DFT results

Tl6Br5F in C2/m was studied in r2SCAN+rVV10, where its effective electron mass at 5° to the [101] direction equals 0.23 m_0, its conduction-band effective mass along b equals 0.30 m_0 and its effective electron mass at 7° to the [10−1] direction equals 0.49 m_0.
Within r2SCAN+U, F11OV4 in P1 is found to have an effective electron mass at 10° to the [1−10] direction of 15 m_0 and an effective electron mass at 7° to the [110] direction of 49 m_0.